Calculated properties

## YZr7 intermetallic (space group Fm-3m, no. 225)
DFT-r2SCAN results
formation energy per atom: 0.1 eV per atom

## barium technetium oxide (Ba6Tc3O14) (space group P3, no. 143)
DFT-r2SCAN results
formation energy per atom: -2.4 eV per atom

## lanthanum bismuth selenide (La3Bi2Se) (space group Immm, no. 71)
r2SCAN+rVV10 results
formation energy per atom: -1.6 eV per atom

## Ta6MnSn2 intermetallic (space group P-62m, no. 189)
DFT-r2SCAN results
formation energy per atom: 0.0 eV per atom

## Fe(SeO4)Cl (space group P4/nmm, no. 129)
r2SCAN+U results
formation energy per atom: -1.0 eV per atom

## CrGe2F6 (space group C2/c)
r2SCAN+U+rVV10 results
formation energy per atom: -2.3 eV per atom

## francium sodium molybdenum iodide (Fr2NaMoI6) (space group Fm-3m, no. 225)
r2SCAN+U+rVV10 results
formation energy per atom: -1.2 eV per atom

## C12H12Br3N2Sb (space group P-1, no. 2)
r2SCAN+rVV10 results
formation energy per atom: -0.1 eV per atom

## CaPt2Al3 (space group C2/m)
DFT-r2SCAN results
formation energy per atom: -1.0 eV per atom

## CmPd3 (space group Pm-3m, no. 221)
DFT-r2SCAN results
formation energy per atom: -0.8 eV per atom

## lithium strontium silicide (LiSr2Si3) (space group Fddd, no. 70)
DFT-r2SCAN results
formation energy per atom: -0.5 eV per atom

## Tl2TaSCl5 (space group I4mm, no. 107)
r2SCAN+rVV10 results
formation energy per atom: -1.4 eV per atom

## potassium niobium arsenide (K7NbAs4) (space group Pmn21, no. 31)
r2SCAN+rVV10 results
formation energy per atom: -0.6 eV per atom

## Tl2GeAs2S6 (space group P-3, no. 147)
r2SCAN+rVV10 results
formation energy per atom: -0.3 eV per atom

## Ca12PdZn6 intermetallic (space group Im-3, no. 204)
DFT-r2SCAN results
formation energy per atom: -0.2 eV per atom

## sodium ruthenium niobium oxide (Na2RuNbO6) (space group P21/c, no. 14)
DFT-r2SCAN results
formation energy per atom: -2.1 eV per atom

## aluminum boride (Al23B50) (space group P-1, no. 2)
DFT-r2SCAN results
formation energy per atom: -0.1 eV per atom

## Ba2AgZn3 intermetallic (space group Fmmm, no. 69)
DFT-r2SCAN results
formation energy per atom: -0.2 eV per atom

## La3RuTl intermetallic (space group P63/m, no. 176)
DFT-r2SCAN results
formation energy per atom: -0.5 eV per atom

## SrYIn intermetallic (space group I4/mmm, no. 139)
DFT-r2SCAN results
formation energy per atom: -0.4 eV per atom

## calcium palladium platinum phosphide (Ca2Pd2Pt2P3) (space group I-4m2, no. 119)
DFT-r2SCAN results
formation energy per atom: -1.1 eV per atom

## BaAg2GeTeSe3 (space group P1)
r2SCAN+rVV10 results
formation energy per atom: -0.8 eV per atom

## scandium neptunium nitride (Sc5NpN6) (space group C2/m, no. 12)
DFT-r2SCAN results
formation energy per atom: -2.0 eV per atom

## Nb2PtN (space group Cmcm)
DFT-r2SCAN results
formation energy per atom: -1.0 eV per atom

## Pd4Zn2GaSn (space group P4/mmm)
DFT-r2SCAN results
formation energy per atom: -0.5 eV per atom

## La2Co3Ga intermetallic (space group Fmmm, no. 69)
DFT-r2SCAN results
formation energy per atom: -0.1 eV per atom

## protactinium nickel carbide (Pa2NiC2) (space group I4/mmm, no. 139)
DFT-r2SCAN results
formation energy per atom: -0.6 eV per atom

## ScZr3 intermetallic (space group Imm2, no. 44)
DFT-r2SCAN results
formation energy per atom: 0.0 eV per atom

## BiSc2WO8 (space group Cmmm)
DFT-r2SCAN results
formation energy per atom: -2.6 eV per atom

## RuRh6Pt intermetallic (space group P4/mmm, no. 123)
DFT-r2SCAN results
formation energy per atom: 0.0 eV per atom

## strontium hafnium niobium oxide (Sr2HfNbO6) (space group Fm-3m, no. 225)
DFT-r2SCAN results
formation energy per atom: -3.3 eV per atom

## K3PdIn2O6 (space group C2/m)
DFT-r2SCAN results
formation energy per atom: -1.5 eV per atom